At the optB88-vdW//r2SCAN+rVV10 level, MoF6 adsorbed on a full inhibitor layer of butanethiol (bound by BuSH → C4H9* + S* + ½ H2; 2.7 per nm²) on bare W(110) (1.48 nm² cell) (remark: not checked against measurements; the inhibitors move aside, over an unknown barrier) shows an adsorption energy for molecular (undissociated) adsorption, negative if favorable of -2.07 eV.

At the optB88-vdW//r2SCAN+rVV10 level, (diisopropylamino)silane adsorbed on clean Cu(111) (A = 0.88 nm² per cell) (remark: not checked against measurements) shows an adsorption energy for molecular (undissociated) adsorption, negative if favorable of -0.71 eV.

According to r2SCAN+rVV10, bis(ethylcyclopentadienyl)ruthenium adsorbed on a full inhibitor layer of trimethoxy(propyl)silane (bound by Si(nPr)(OMe)3 + H* → SiC5H13O2* + CH4O; 2.8 per nm²), less one molecule per cell, on a-SiO2 with an OH site density of 4.1 sites/nm² (A = 1.45 nm² per cell) (remark: not checked against measurements; one patch of a glass that a learned potential made; the slab has a lower form) has an adsorption energy for molecular (undissociated) adsorption, negative if favorable of -0.84 eV.

According to ωB97M-V//r2SCAN+rVV10, H2O adsorbed on a full inhibitor layer of butylphosphonic acid (bound by BuPO3H2 + OH* → PC4H10O3* + H2O; 3.3 per nm²) on a-HfO2 with an OH site density of 6.7 sites/nm² (A = 1.19 nm² per cell) (remark: r2SCAN+rVV10 missed its lab check on layers' densities and losses; includes a rearrangement of the surface; one patch of a glass that a learned potential made) has an adsorption energy for molecular (undissociated) adsorption, negative if favorable of -0.82 eV.

According to rev-vdW-DF2//r2SCAN+rVV10, (2,4-dimethylpentadienyl)(ethylcyclopentadienyl)ruthenium adsorbed on a full inhibitor layer of aniline (bound by aniline → C6H6N* + ½ H2; 1.9 per nm²), less one molecule per cell, on clean Ru(0001) (A = 1.57 nm² per cell) (remark: not checked against measurements) has an adsorption energy for molecular (undissociated) adsorption, negative if favorable of -1.06 eV.

According to ωB97M-V//r2SCAN+rVV10, Mo(CO)6 adsorbed on a full inhibitor layer of pivalic acid (bound by tBuCOOH + NH2* → C5H9O2* + NH3; 3.4 per nm²) on amorphous Si3N4 with surface densities of 4.3 NH2 and 4.3 NH per nm² (A = 1.16 nm² per cell) (remark: not checked against measurements; one patch of a glass that a learned potential made; the slab has a lower form) has an adsorption energy for molecular (undissociated) adsorption, negative if favorable of -0.42 eV.

According to r2SCAN+rVV10, bis(ethylcyclopentadienyl)ruthenium adsorbed on a full inhibitor layer of trichloro(propyl)silane (bound by Si(nPr)Cl3 → SiC3H7Cl2* + Cl*; 1.7 per nm²) on clean TiN(100) (A = 1.78 nm² per cell) (remark: not checked against measurements) has an adsorption energy for molecular (undissociated) adsorption, negative if favorable of -0.89 eV.

According to optB88-vdW//r2SCAN+rVV10, bis(ethylbenzene)molybdenum adsorbed on a full inhibitor layer of acetylacetone (enol) (bound by Hacac + OH* → C5H7O2* + H2O; 3.6 per nm²) on amorphous Al2O3 with 7.2 OH per nm² (1.11 nm² cell) (remark: not checked against measurements; crowded by its periodic images; one patch of a glass that a learned potential made; the slab has a lower form) has an adsorption energy for molecular (undissociated) adsorption, negative if favorable of -1.14 eV.